We ran ωB97M-V/SMD//B3LYP-D4 with no outer waters on the monoanion [TiCl5(H2O)]⁻ in water solution (singlet state, octahedral geometry) and found that its minimum Ti–Cl Wiberg bond order is 0.75, its highest Wiberg bond index (WBI) between Ti and Cl is 0.97 and its Ti–O(H2O) WBI is 0.28.